First-principles data

r2SCAN gives rhombohedral WRu3Ge4 (space group #146) a lattice parameter along the a axis of 6.921 angstrom and a unit-cell edge length c of 8.435 angstrom.
r2SCAN predicts that aluminum incorporated on the indium sublattice (Al_In) (next to 3 Co, 3 Cu and 3 In) in hexagonal CoCuIn2 (space group #191) (1 in 18) has a lattice parameter along the a axis of 5.237 angstrom, a unit-cell edge length c of 8.967 angstrom, an avg. dopant–NN distance (9 neighbors) of 2.743 angstrom and a volumetric strain based on volume per atom of -1.103 %.
r2SCAN gives tetragonal CaRhAsF (space group #129) a lattice parameter along the a axis of 4.023 angstrom, a unit-cell edge length c of 8.190 angstrom, a mass density of 5.937 g cm⁻³, a mean NN distance of 2.400 angstrom and a separation of the closest pair of atoms of 2.364 angstrom.
r2SCAN predicts that hexagonal Ti6RuAlC4 (space group #187) has a lattice parameter along the a axis of 3.048 angstrom and a unit-cell edge length c of 18.23 angstrom.
r2SCAN gives nickel incorporated on the cobalt sublattice (Ni_Co) in tetragonal CoPt4 (space group #139) (1 in 5) a lattice parameter along the a axis of 2.729 angstrom, a unit-cell edge length c of 19.50 angstrom, an avg. dopant–NN distance (12 neighbors) of 2.669 angstrom and a volumetric strain based on volume per atom of -0.102 %.
r2SCAN predicts that rhombohedral Cd2Zn2SSe3 (space group #160) has a lattice parameter along the a axis of 4.102 angstrom and a unit-cell edge length c of 40.90 angstrom.
r2SCAN predicts that indium incorporated on the zinc sublattice (In_Zn) (site 3 of 4) in tetragonal ordered ZnS0.875Se0.125 (space group #115) (6.25% In) has a lattice parameter along the a axis of 3.872 angstrom, a unit-cell edge length c of 21.92 angstrom, an avg. dopant–NN distance (4 neighbors) of 2.623 angstrom and a volumetric strain based on volume per atom of 2.984 %.
r2SCAN gives rhombohedral La4MgIn3 (space group #166) a lattice parameter along the a axis of 5.607 angstrom, a unit-cell edge length c of 27.52 angstrom, a mass density of 6.147 g cm⁻³, a mean NN distance of 3.384 angstrom and an average distance from La to its 8 nearest neighbors of 3.439 angstrom.
In experiments on RhAsTe (pyrite-type derivative), the density is 8.66 g/cm³ (298 K, X-ray density). HSE06 gives RhAsTe (space group P213) a lattice parameter along the a axis of 6.160 angstrom, a mass density of 8.678 g cm⁻³, a mean NN distance of 2.536 angstrom and an average distance from Te to its 4 nearest neighbors of 2.616 angstrom.
r2SCAN gives lead incorporated on the palladium sublattice (Pb_Pd) (site 1 of 2) in TiAl3-type VPd3 (1 in 24) a lattice parameter along the a axis of 3.895 angstrom, a unit-cell edge length c of 7.791 angstrom, an avg. dopant–NN distance (12 neighbors) of 2.823 angstrom and a volumetric strain based on volume per atom of 2.263 %.
r2SCAN predicts that Au2Ag3 (space group C2/m) has a lattice parameter along the a axis of 9.119 angstrom, a lattice constant b of 4.132 angstrom and a unit-cell edge length c of 6.446 angstrom.
r2SCAN gives orthorhombic Au4In3Sb (space group #25) (remark: doubtful: the k-mesh, or the interpolation on it, may be too coarse) a lattice parameter along the a axis of 3.908 angstrom, a lattice constant b of 4.136 angstrom and a unit-cell edge length c of 10.66 angstrom.
r2SCAN gives indium incorporated on the magnesium sublattice (In_Mg) in tetragonal CsMg4Bi3 (space group #123) (1 in 16) a lattice parameter along the a axis of 4.858 angstrom, a unit-cell edge length c of 11.62 angstrom and a volumetric strain based on volume per atom of 0.955 %.
r2SCAN predicts that monoclinic BiSb3Se6 (space group #11) has a lattice parameter along the a axis of 11.94 angstrom, a lattice constant b of 4.059 angstrom and a unit-cell edge length c of 12.68 angstrom.
r2SCAN predicts that triclinic MgPb3Sn2Te6 (space group #2) has a lattice parameter along the a axis of 4.518 angstrom, a lattice constant b of 9.060 angstrom and a unit-cell edge length c of 10.10 angstrom.
r2SCAN gives bromine incorporated on the selenium sublattice (Br_Se) (next to 3 Cr and 1 Mn) in tetragonal AgCr4MnSe8 (space group #119) (1 in 16) a lattice parameter along the a axis of 7.570 angstrom, a unit-cell edge length c of 10.71 angstrom, an avg. dopant–NN distance (4 neighbors) of 2.709 angstrom and a volumetric strain based on volume per atom of 1.267 %.
r2SCAN gives monoclinic ordered In0.25Ga0.75Sb (space group #6) a lattice parameter along the a axis of 7.252 angstrom, a lattice constant b of 4.393 angstrom and a unit-cell edge length c of 7.628 angstrom.
r2SCAN gives tin incorporated on the gallium sublattice (Sn_Ga) (10-fold site) in monoclinic MoGa5 (space group #15) (1 in 30) a lattice parameter along the a axis of 8.889 angstrom, a lattice constant b of 5.131 angstrom, a unit-cell edge length c of 8.986 angstrom, an avg. dopant–NN distance (10 neighbors) of 2.889 angstrom and a volumetric strain based on volume per atom of 1.999 %.
r2SCAN predicts that zinc incorporated on the copper sublattice (Zn_Cu) (site 1 of 3) in rhombohedral MgCu9Sn2 (space group #166) (3.7% Zn) has a lattice parameter along the a axis of 4.968 angstrom, a unit-cell edge length c of 24.20 angstrom, an avg. dopant–NN distance (6 neighbors) of 2.489 angstrom and a volumetric strain based on volume per atom of 0.693 %.
r2SCAN gives niobium incorporated on the tantalum sublattice (Nb_Ta) in rhombohedral Ta2RhC (space group #166) (1 in 14) a lattice parameter along the a axis of 3.067 angstrom, a unit-cell edge length c of 20.36 angstrom, an avg. dopant–NN distance (3 neighbors) of 2.178 angstrom and a volumetric strain based on volume per atom of 0.075 %.
r2SCAN gives yttrium incorporated on the palladium sublattice (Y_Pd) in tetragonal TaPd (space group #129) (1 in 16) a lattice parameter along the a axis of 3.300 angstrom, a unit-cell edge length c of 6.151 angstrom, an avg. dopant–NN distance (14 neighbors) of 3.041 angstrom and a volumetric strain based on volume per atom of 2.172 %.
r2SCAN gives gold incorporated on the tin sublattice (Au_Sn) in orthorhombic Ag2SnSiTe4 (space group #42) (1 in 4) a lattice parameter along the a axis of 8.561 angstrom, a lattice constant b of 9.897 angstrom, a unit-cell edge length c of 12.03 angstrom, an avg. dopant–NN distance (4 neighbors) of 2.904 angstrom and a volumetric strain based on volume per atom of -0.553 %.
PBEsol predicts that zinc incorporated on the aluminum sublattice (Zn_Al) in cubic NiCuAl2 (space group #225) (1 in 16) has a lattice parameter along the a axis of 5.802 angstrom, an avg. dopant–NN distance (8 neighbors) of 2.530 angstrom and a volumetric strain based on volume per atom of -0.074 %.
PBEsol predicts that tantalum incorporated on the copper sublattice (Ta_Cu) in triclinic copper(II) tungstate (1 in 4) (remark: not the ground state) has a lattice parameter along the a axis of 4.678 angstrom, a lattice constant b of 4.948 angstrom, a unit-cell edge length c of 5.770 angstrom, an avg. dopant–NN distance (4 neighbors) of 1.975 angstrom and a volumetric strain based on volume per atom of 0.649 %.
r²SCAN+D3(BJ) predicts that monoclinic Nb2Mo2S3Se5 (space group #8) has a lattice parameter along the a axis of 15.83 angstrom, a lattice constant b of 3.332 angstrom and a unit-cell edge length c of 11.55 angstrom.
r2SCAN predicts that La3Cu (space group Pnma) has a lattice parameter along the a axis of 7.149 angstrom, a lattice constant b of 10.48 angstrom and a unit-cell edge length c of 6.724 angstrom.
r2SCAN predicts that hexagonal La6RuSn2 (space group #189) has a lattice parameter along the a axis of 8.445 angstrom, a unit-cell edge length c of 4.562 angstrom, a mass density of 6.906 g cm⁻³, a mean NN distance of 3.204 angstrom and a separation of the closest pair of atoms of 2.974 angstrom.
r2SCAN gives tetragonal MgPd5Al4 (space group #123) a lattice parameter along the a axis of 3.049 angstrom, a unit-cell edge length c of 15.65 angstrom, a mass density of 7.585 g cm⁻³, a mean NN distance of 2.632 angstrom and a separation of the closest pair of atoms of 2.587 angstrom.
r²SCAN+rVV10 gives gold incorporated on the indium sublattice (Au_In) in trigonal InSiTe3 (space group #162) (1 in 6) a lattice parameter along the a axis of 7.063 angstrom, a unit-cell edge length c of 7.203 angstrom, an avg. dopant–NN distance (6 neighbors) of 2.937 angstrom and a volumetric strain based on volume per atom of -1.551 %.
r2SCAN gives hexagonal Mg3YZn3 (space group #176) a lattice parameter along the a axis of 8.427 angstrom and a unit-cell edge length c of 4.550 angstrom.
r2SCAN predicts that germanium incorporated on the gallium sublattice (Ge_Ga) (12-fold site) in tetragonal HfIrGa5 (space group #123) (10% Ge) has a lattice parameter along the a axis of 4.254 angstrom, a unit-cell edge length c of 6.566 angstrom, an avg. dopant–NN distance (12 neighbors) of 2.924 angstrom and a volumetric strain based on volume per atom of 0.736 %.
r2SCAN gives monoclinic Sc2CuGe2 (space group #12) a lattice parameter along the a axis of 10.05 angstrom, a lattice constant b of 4.052 angstrom and a unit-cell edge length c of 9.648 angstrom.